## (010)-oriented 180° domain boundary in polar orthorhombic HfO2, space group Pca2_1, half-unit-cell shift of the polar layers, tetragonal pattern preserved, -3% biaxial strain transverse to the polar axis
r2SCAN+rVV10 results
remark: not checked against measurements
domain wall energy: 480.9 mJ/m²
coherent domain-wall motion barrier per step, with O kept in its cation tetrahedron: 115.9 mJ/m²
0 K critical field E_c for uniform domain wall translation without oxygen leaving its cation tetrahedron: 5.3 MV/cm
ΔP across the domain wall with O confined to its cation tetrahedron: 126.9 μC/cm2
domain-wall expansion (wall-normal): 10 pm

## sapphire (alumina), fluorine–germanium defect pair (F_O–Ge_Al), charge 0, atom: Ge with 5 O at 1.97 to 2.34 Å and 1 F at 2.33 Å, part of the defect
r²SCAN results
Ge Bader charge q (ground state): 1.38 e

## amorphous In-Ga-Zn oxide (In:Ga:Zn = 1:1:2), In atom (with a share of the trapped electrons; neighbours O at 2.13, 2.17 and 2.24 Å; nearest metal Zn at 2.61 Å; 1.51 Å from the defect) at an O vacancy (charge 0; the missing O was bonded to 1 In, 1 Ga and 2 Zn; nearest metals In at 1.5 Å, Zn at 2.2 Å, Zn at 2.3 Å, Ga at 2.7 Å and Zn at 3.5 Å)
r²SCAN results
remark: a learned potential made the glass
s-electron gain inside the atomic sphere vs. the same atom with no defect: 0.21

## gaseous Al(N(CH3)2)2(acac), 10 Pa in 100 Pa of N2, acac: acetylacetonate
unimolecular rate theory on ωB97M-V//PBE0-D3(BJ) results
remark: this method missed its lab check on main-group rates
log10 k_uni (k_uni in s⁻¹, summed over all one-step decomposition channels) at 100 °C: -6.7
log10 k_uni (k_uni in s⁻¹, summed over all one-step decomposition channels) at 200 °C: -2.1
log10 k_uni (k_uni in s⁻¹, summed over all one-step decomposition channels) at 300 °C: 0.4
log10 k_uni (k_uni in s⁻¹, summed over all one-step decomposition channels) at 400 °C: 2.3
T(k_tot = 0.01 s⁻¹) for one-step unimolecular decomposition: 205 °C

## clean ruthenium (0001) surface, bis(ethylcyclopentadienyl)ruthenium adsorbed on a full inhibitor layer of hexafluoroacetylacetone (enol) (bound by Hhfac → C5HO2F6* + ½ H2; 2.5 per nm²), 1.57 nm² of surface per supercell
transition-state theory on r2SCAN+rVV10 results
remark: not checked against measurements; with estimated vibrations
Arrhenius E_a for molecular desorption at 250 °C: 0.63 eV
log10 of the prefactor of molecular desorption in s⁻¹ at 250 °C: 18.2
log10 of the molecular desorption rate constant in s⁻¹ at 150 °C: 10.7
log10 of the molecular desorption rate constant in s⁻¹ at 250 °C: 12.2

## H3PO4-induced splitting of Si(NH2)3-NHBH2 (SiBN model cluster) at its Si–N bond under aqueous conditions, associative attack at 1 molar etchant, with 3 more water molecules included explicitly
ωB97M-V/SMD//B3LYP-D4 results
remark: this method missed its lab check
electronic energy ΔE of the prereaction complex referenced to the free reactants: -77.1 kJ/mol
electronic energy of TS1 (Si–O bond formation and H transfer) relative to the separated reactants: -55.5 kJ/mol
electronic energy change from the separated reactants to the first intermediate (adduct): -163.1 kJ/mol
relative electronic energy of TS2 (H transfer, separated reactants as zero): -52.5 kJ/mol
ΔE_elec of INT2 (adduct) vs. separated reactants: -66.3 kJ/mol
electronic energy of the silicon–nitrogen bond cleavage transition state (TS3) referenced to the infinitely separated reactants: -60.4 kJ/mol

## a-SiO2 with 4.1 Si-CH3 groups/nm², etch step (*O)3Si(CH3) + HF(g) + HF(g) → (*O)2SiF(CH3) + *OH + HF(g) (HF breaking the Si-O back bond, with a second HF as the proton's relay), at the Si atom initially coordinated to three O at 1.62, 1.64 and 1.67 Å and one C at 1.85 Å, breaking the 1.62 Å bond, 1.45 nm² supercell
RPBE//r2SCAN+rVV10 results
remark: not checked against measurements; may include the release of crowding strain; one patch of a glass that a learned potential made; one site of one small amorphous model
E(separated products) − E(separated reactants): -0.02 eV
final-state energy relative to the separated reactants (products still adsorbed): -0.19 eV

## wurtzite ZnO in P63mc, Mg on Zn's site next to a vacancy of Zn, charge -1, spin 1/2, about Cs symmetry, nucleus: Zn with 4 O at 1.96 to 1.99 Å, 4.81 Å from the atom with the most spin, mean of 2 alike
DD-PBE0 on HSE06 geometries results
remark: the isotropic part lacks core polarization
isotropic hyperfine coupling constant of ⁶⁷Zn: -1.55 MHz
b(⁶⁷Zn) (hyperfine convention A∥ = a + 2b): 0.32 MHz

## a stack of α-In2Se3-type In2S3 (fourfold side down), α-In2Se3-type In2S3 (fourfold side down) and α-In2Se3-type In2S3 (fourfold side up) (bottom to top) in AbBcA BcCaB CbAaC stacking, sites lettered from the bottom, anions in capitals
rev-vdW-DF2 with spin-orbit coupling results
remark: not checked against measurements; rough, as the gap is nearly or fully closed
site-averaged electrostatic potential difference φ_2 − φ_1 (layers indexed bottom to top): -1125.2 mV
site-averaged electrostatic potential difference φ_3 − φ_2 (layers indexed bottom to top): 96.1 mV

## porous low-k organosilicate glass (SiCOH) with two methyl groups per three Si atoms (simulated as Si27C18O45H54), reaction Si-CH3 + NH3 → Si-NH2 + CH4 of one molecule with one Si-CH3 bond, one typical bond, r = 1.84 Å, θ(Si–C–X) = 111°/111°/112°, nearest neighbors of attacked Si: 3 O and 1 C, of leaving C: 3 H and 1 Si
r2SCAN+rVV10 results
remark: this method missed its lab check on reaction energies; the glass is a bond-switching model
G(products) − G(reactants) at 25 °C with the by-product in the gas phase and each gas at 1 bar: -0.66 eV
G(products) − G(reactants) at 400 °C with the by-product in the gas phase and each gas at 1 bar: -0.62 eV
G(products) − G(reactants) at 900 °C with the by-product in the gas phase and each gas at 1 bar: -0.56 eV

## the gas-phase dissociative electron attachment e⁻ + (CH2SiH3)2 → SiH3CH2CH2SiH2⁻ + H, parent molecule: 1,4-disilabutane
ωB97M-V//ωB97X-D3(BJ) results
remark: not checked against measurements
0 K thermochemical threshold energy: 2.48 eV

## dangling bond on an N atom bonded to two Si and one Ga, near Si3N4/polar-GaN interfaces, 1.1 Å into the amorphous Si3N4 from interface 1, the Ga face, (0001), of GaN against Si3N4, total charge 0, reaction: N-H + H′2 → N-H′ + HH′
RPBE + transition-state theory with a kT/h prefactor results
remark: one path at one site in one model; not checked against measurements
log10 k_f (k_f in s⁻¹, ZPE-corrected) at 125 °C: -23.1
log10 k_f (k_f in s⁻¹, ZPE-corrected) at 400 °C: -8.2
log10 k_r (s⁻¹, ZPE-corrected, T = 125 °C): -23.1
log10 k_r (s⁻¹, ZPE-corrected, T = 400 °C): -8.2

## β-silicon nitride, magnesium–oxygen defect pair (Mg_Si–O_N), charge +1, spin 1, on the N site with 3 Si at a mean 1.74 Å, about C1 symmetry, nucleus: Si with 4 N at 1.71 to 1.74 Å, 1.74 Å from the atom with the most spin
r2SCAN on HSE06 geometries results
remark: the isotropic part lacks core polarization
isotropic hyperfine constant a(²⁹Si): 14.2 MHz
A_dip(²⁹Si) (A∥ = A_iso + 2A_dip): -0.13 MHz

## InGaZnO4 in P2/m, Mg on Zn's site next to interstitial H, Ga and Zn ordered in rows, charge +1, C1 symmetry
RPBE at r2SCAN's lattice results
H–O bond length at the defect: 0.978 Å
d(H···O) from the defect H to the closest acceptor it faces: 2.066 Å

## hydroxylated rutile SnO2(110), with 4.7 terminal OH and 4.7 bridging OH per nm², after adsorbing 1.6 HF per nm², periodic surface cell, 1.29 nm² in area
r2SCAN+rVV10 results
remark: sensitive to the slab's thickness
total number of ruptured back bonds in the cell: 0.0

## 4H-SiC(0001), with one OH on each top Si atom, etch step (*C)3Si(OH) + H2O(g) + H2O(g) → (*C)2Si(OH)2 + *CH + H2O(g) (H2O breaking the Si-C back bond, with a second H2O as the proton's relay), 0.98 nm² cell
r2SCAN+rVV10 results
remark: on the hexagonally stacked one of this polytype's two terraces
length of the newly formed Si–O bond in the product: 1.67 Å
length of the newly formed C–H bond in the product: 1.08 Å

## aqueous Si-O scission with OH⁻ as the etching species (Si(OH)F2-OSi(OH)3 cluster for SiO2), associative attack at 1 molar etchant, with 3 more water molecules included explicitly
PBE0-D3(BJ)/SMD//B3LYP-D4 results
remark: this method missed its lab check; the change with temperature is unreliable
log10 k (Eyring, per bond, k in s⁻¹, 80 °C, 1 M etchant): 5.1

## gaseous Ge(NH2)⁺, singlet, cation of: amidogermanium
ωB97X-D3(BJ) results
Hirshfeld charge on Ge: 0.88 e
amido ligand charge (Hirshfeld): 0.12 e

## monoclinic ZrO2 in P21/c, W on Zr's site, net spin 2 μB at charge 0 and 3 μB at charge -1
r²SCAN results
offset ΔQ of the potential energy curve minima for charge states 0 and -1: 3.59 amu^½ Å
largest single-atom relaxation between charge states 0 and -1: 0.33 Å

## [Si(C6H5O)(OH)3] in aqueous solution, tetrahedral, singlet, ligand bound by 1 phenolic O; ligand, in any protonation state: phenolate
ωB97M-V/SMD//B3LYP-D4 with no outer waters results
ε_HOMO: -8.834 eV
orbital energy of the possibly diffuse LUMO: 0.649 eV
continuum solvation free energy ΔG_solv: -55.9 kJ/mol
μ: 1.01 D

## gas-phase dissociative electron attachment e⁻ + SnCl(OMe) → Sn(OMe) + Cl⁻
B2GP-PLYP-D3(BJ)//ωB97X-D3(BJ) results
remark: not checked against measurements
0 K thermochemical threshold energy: 0.66 eV

## vanadium disilicide in P6_222, (10-12) facet, outer planes as cut: VSi/Si/Si2/Si at depths of 0.0/0.4/0.8/1.3 Å
rev-vdW-DF2 results
remark: not checked against measurements
specific surface energy (at mid-range chemical potentials): 2.66 J/m2
specific surface energy (Si-poor limit): 2.71 J/m2
specific surface energy (Si-rich limit): 2.61 J/m2

## N_O defect in a-In-Zn-O (In/Zn = 2/1), substituting for O that had In neighbors at 2.09, 2.22 and 2.25 Å and one Zn at 2.47 Å, Fermi energy at the conduction band edge, with respect to ½N2 and ½O2
HSE06 (relaxed in HSE06) results
remark: a learned potential made the glass; not checked against measurements, and a related check on crystals missed; one site in one model
ΔE_f (charge +1): 3.65 eV
ΔE_f (charge 0): 4.70 eV

## carbon-doped oxide (SiCOH) with one CH3 for every three Si (amorphous Si30C10O55H30 model), one CO2 molecule
transition-state theory on PBE0-D3(BJ) on r2SCAN+rVV10 geometries results
remark: not checked against measurements; the glass is a bond-switching model; uncertain by an order of magnitude or more; a real film may be far more permeable; in some cells one of the path's saddles is unconfirmed, so the barrier may be too low
log10 permeability in mol/(m s Pa) at 200 °C (dilute-gas limit, median of 5 cells): -19.0
log10 permeability in mol/(m s Pa) at 400 °C (dilute-gas limit, median of 5 cells): -17.7

## CuBe2 in Fd-3m, (111) top surface, current in that plane and perpendicular to [10-1], single crystal with fully diffuse surfaces
r2SCAN + a Boltzmann size-effect model results
remark: not checked against measurements; its bulk resistivity comes from a calculation that missed its lab check
ρ_film (5 nm, 295 K): 13.8 μΩ-cm
ρ_film (10 nm, 295 K): 9.78 μΩ-cm
ρ_film (20 nm, 295 K): 7.43 μΩ-cm

## Mo(NH2)F3 adsorbed on the Mo/N-terminated (001) surface of β-Mo2N
r2SCAN+rVV10//rev-vdW-DF2 results
remark: the same calculation in rev-vdW-DF2 missed its lab check; may include the slab's own magnetism
energy of formation from Mo(s), HF(g), NH3(g) and H2(g): -5.83 eV

## Cu in Fm-3m, in compression along [100], other stresses relaxed
r²SCAN results
true stress in compression at 8% strain: 3.68 GPa
true stress in compression at 8.3% strain: 3.69 GPa
true stress in compression at 8.6% strain: 3.70 GPa
true stress in compression at 10% strain: 3.60 GPa
true stress in compression at 12% strain: 3.13 GPa

## amorphous GaZnO_x (Ga/Zn = 2/1), O atom (bonded to 3 Zn; 1.88 Å from the defect) at interstitial H (charge -1; as a hydroxyl; nearest metals Zn at 2.6 Å, Zn at 2.6 Å, Zn at 2.6 Å, Zn at 2.7 Å and Zn at 2.7 Å)
LAK on r2SCAN geometries results
remark: such values missed their lab check; a learned potential made the glass; metals trap two of the electrons, and in HSE06 such forms are almost never as stable as charge +1; includes a lasting rearrangement of the glass
¹⁷O quadrupolar coupling constant C_Q: 2.01 MHz

## the aqueous cleavage of the Si-N bond of Si(NH2)2F-NHSiH3 (a cluster model of silicon nitride) by NH2OH (by its O), 3 further explicit waters, etchant at 1 mol/L, associative path
ωB97M-V/C-PCM//B3LYP-D4 results
remark: this method missed its lab check; the change with temperature is unreliable; probably overstates the barrier, as another protonated group would leave first; ωB97M-V's Si-N barriers are far below those from measured etch rates
log10 k (Eyring, per bond, k in s⁻¹, 80 °C, 1 M etchant): 3.7

## H3PO4-mediated Si–N bond cleavage in the Si(NH2)2F-NHSiH3 cluster model of SiN_x in water, associative attack at 1 molar etchant, with 2 more water molecules included explicitly
LC-ωPBE-D3(BJ)/SMD//B3LYP-D4 results
remark: this method missed its lab check
ΔG(separated reactants → adduct IM3) at 25 °C: -73.5 kJ/mol
G_rel of the 4th intermediate (adduct, 25 °C, separated reactants as reference): -72.3 kJ/mol
ΔG of the fifth intermediate (adduct) vs. separated reactants at 25 °C: -101.7 kJ/mol
Gibbs energy of the sixth activated complex (Si-N cleavage) minus the summed Gibbs energies of the isolated reactants at 25 °C: -75.5 kJ/mol
ΔG(separated reactants → product complex) at 25 °C: -90.6 kJ/mol

## polar orthorhombic (Pca21) ZrO2 with Ni on 9.38% of the cation sites and compensating vacancies on 4.69% of the O sites, stress-free, one quasi-random Zr29Ni3O61 cell, uniform polarization reversal with oxygen crossing the cation planes, through Pbcm
HSE06 on r2SCAN+rVV10 geometries results
remark: not checked against measurements
polarization switching barrier: 168.6 meV per formula unit

## gas-phase reaction HfMe4 + H2S → HfMe3(SH) + CH4
ωB97M(2)//PBE0-D3(BJ) results
remark: not checked against measurements; the barrier from the reactants' complex may be much higher
apparent enthalpy barrier of the single step at 298 K, relative to infinitely separated reactants: 24.6 kJ/mol